Simulation summary

Crystal	Case	Method	Remark	Result
Pt(MeCp)Me3 adsorbed on Si(100)-(2×1), with one F on each dimer atom	coverage 0.85 per nm², intact	HSE06-D3//r2SCAN+rVV10	not checked against measurements	energy of adsorption, negative when adsorption is favorable -0.53 eV
Ru(EtCp)2 adsorbed on Ru(0001) precovered with 7.5 O per nm²	1.59 nm² cell	rev-vdW-DF2	this method missed its lab check on clean surfaces	Ead (negative = bound) -1.32 eV; adsorption energy relative to that on the clean surface (positive = destabilized) 0.13 eV
TiCp(OMe)3 adsorbed on hydroxylated α-Al2O3(0001), with 15.3 bridging OH per nm²	coverage 0.73 per nm², intact	rev-vdW-DF2//r2SCAN+rVV10	not checked against measurements	energy of adsorption, negative when adsorption is favorable -0.89 eV
HCN adsorbed on Al-terminated RuAl(100)	-	rev-vdW-DF2	this method missed its lab check	Ead (negative = bound) -1.54 eV; E_form (ref. CH4(g), NH3(g), H2(g)) 1.67 eV
Hf(MeCp)2Me(OMe) adsorbed on TiN(111), with a full layer of O in the places of the next N, and H on one O in three	coverage 0.62 per nm², intact	r2SCAN+rVV10	not checked against measurements; an idealized termination	energy of adsorption, negative when adsorption is favorable -1.29 eV
HCl adsorbate on the Si/Ti-terminated Ti5Si3(0001) facet	-	r2SCAN+rVV10//rev-vdW-DF2	the same calculation in rev-vdW-DF2 missed its lab check; run without spin, with rev-vdW-DF2's change with spin added; the program warned about an electronic state	Ead (negative = bound) -0.53 eV
pyridine adsorbed on α-cristobalite SiO2(101) with 4.9 F per nm²	coverage 0.61 per nm², intact	RPA+rSE@PBEsol//r2SCAN+rVV10	not checked against measurements	energy of adsorption, negative when adsorption is favorable -0.60 eV
atomic F adsorbed on Si-terminated PtSi(011) (axes b < a < c)	-	rev-vdW-DF2	this method missed its lab check	Ead (negative = bound) -5.69 eV; ΔE_form (ref. HF(g) and H2(g)) -1.80 eV
NH3 adsorbed on Mo(321) precovered with 9.0 C per nm²	1.11 nm² cell	optB88-vdW//rev-vdW-DF2	the same calculation in rev-vdW-DF2 missed its lab check on clean surfaces; the surface itself rearranges; the search may have missed a lower arrangement of the layer; may include a further rebuilding of the surface	Ead (negative = bound) -1.36 eV; adsorption energy relative to that on the clean surface (positive = destabilized) -0.17 eV
SiH2F2 adsorbed on Co/Si-terminated CoSi(100)	-	rev-vdW-DF2	this method missed its lab check; some starts fell apart, so it may be short-lived	Ead (negative = bound) -1.21 eV; E_form (ref. HF(g), SiH4(g), H2(g)) -3.68 eV
Al(CH3)2Cl adsorbed on Al/Rh-terminated RhAl(110)	-	optB88-vdW//rev-vdW-DF2	the same calculation in rev-vdW-DF2 missed its lab check	Ead (negative = bound) -1.57 eV; formation energy relative to Al(s), CH4(g), HCl(g) and H2(g) -1.64 eV
Al(CH3)I2 adsorbed on Al-terminated γ-TiAl(110)	-	rev-vdW-DF2	this method missed its lab check; some starts fell apart, so it may be short-lived	Ead (negative = bound) -1.91 eV; formation energy relative to Al(s), CH4(g), HI(g) and H2(g) -3.20 eV